First-principles data

Q: What does r²SCAN give for Mn substituting for Al at the metastable Σ5 (310)[001] symmetric tilt grain boundary in θ-CuAl$_2$ (one segregated atom for every 0.91 nm² of boundary) (remark: not checked against measurements)?
A: The E$_{seg}$ at the most stable segregation site, relative to a substitutional site in bulk CuAl$_2$ (negative if bound) is -0.39 eV.